{"compound": "Mg1 N4 Sn3", "space_group": "Pm3̄m", "method": "HSE06", "formation energy [eV per atom]": 0.3}